DFT results

Ba4SSe3 (P4/mmm), on the lattice of Sr4SSe3
functional: r²SCAN
lowest zone-center optical phonon frequency (negative if imaginary): 30.44 cm⁻¹